{"compound": "CCOH/Ru(10-15)", "method": "r2SCAN+rVV10//rev-vdW-DF2", "remark": "the same calculation in rev-vdW-DF2 missed its lab check", "formation energy (against CH4(g), H2O(g) and H2(g)) [eV]": 2.04}